Simulation summary

NbNiZn2 (P4/mmm) / r²SCAN / mean Bader charge (Nb): 0.61 e / mean Bader charge (Ni): -0.29 e / mean Bader charge (Zn): -0.16 e
AuNiZn<sub>2</sub> (I4/mmm) / r²SCAN / mean Bader charge (Ni): -0.03 e / mean Bader charge (Au): -0.82 e / mean Bader charge (Zn): 0.42 e
B<sub>2</sub>Pt<sub>6</sub>Sr (P6/mmm) / r²SCAN / mean Bader charge (Sr): 1.43 e / mean Bader charge (Pt): -0.40 e / mean Bader charge (B): 0.50 e
NbRu<sub>3</sub>Sc<sub>2</sub> (Cmmm) / r²SCAN / mean Bader charge (Sc): 1.52 e / mean Bader charge (Nb): 1.18 e / mean Bader charge (Ru): -1.40 e
BaNb<sub>2</sub>O<sub>6</sub> (Pmma) / r²SCAN / mean Bader charge (Ba): 1.69 e / mean Bader charge (Nb): 2.90 e / mean Bader charge (O): -1.25 e
As<sub>3</sub>GePa<sub>2</sub> (P-4m2) / r²SCAN / mean Bader charge (Pa): 1.78 e / mean Bader charge (Ge): -0.35 e / mean Bader charge (As): -1.07 e
Ga(SO4)F (C2/c) / r²SCAN / mean Bader charge (Ga): 2.20 e / mean Bader charge (S): 4.15 e / mean Bader charge (O): -1.40 e / mean Bader charge (F): -0.75 e
CrMnP (Pnma) / r²SCAN / mean Bader charge (Cr): 0.90 e / mean Bader charge (Mn): 0.36 e / mean Bader charge (P): -1.26 e